Calculated properties

| crystal | space group | case | theory | remark | κ_lat(300 K) at a defect concentration of 1×10¹⁷ cm⁻³ [W/(m·K)] | k_L (300 K, defect conc. 1e18 cm⁻³) [W/(m·K)] | κ_lat(300 K) at a defect concentration of 1×10¹⁹ cm⁻³ [W/(m·K)] | 300 K lattice thermal conductivity at a defect density of 1E20 cm-3 [W/(m·K)] | phononic thermal conductivity at 300 K with 1 × 10²¹ defects per cubic centimetre [W/(m·K)] |
|---|---|---|---|---|---|---|---|---|---|
| 4H-SiC | P63mc | Ni on Si's site, 4H polytype, hexagonal (h) Si site, charge -1, 3 unpaired electrons, no free-carrier scattering, averaged over directions | r2SCAN + T-matrix and Boltzmann transport | this method missed its lab check on dopants that give free carriers; the defect's scattering is probably a little low; leaves out scattering by the defect's spin or reorientation | 428 | 418 | 358 | 220 | 103 |